Ba4 Ge3 Pb1 Ra4 (Pm) by r²SCAN+rVV10 -> shear modulus G 13 GPa, modulus of elasticity 33 GPa